First-principles data

* tetragonal RbZn4As3 in P4/mmm, -1.5% biaxial strain in the (001) plane: GGA-PBE (remark: without LO-TO splitting) top optical phonon 223 cm-1